At the SevenNet-l3i5 (machine-learned potential) level, Cs2PtCl6 (Fm-3m) (+1.5% uniaxial strain along [001]) shows a ΔE vs. the undeformed cell of 0.206 meV atom⁻¹ and a uniaxial stress σ (positive in tension) of 0.137 GPa.